Simulation summary

TaB2 (space group P6/mmm), Rh migration by the interstitial mechanism / r2SCAN meta-GGA / magnetic moment of the rhodium atom in the minimum-energy configuration 0 Bohr magnetons / ground-state relaxation volume 24.2 Å3 / shortest Rh–B interatomic distance in the most stable configuration 1.99 Å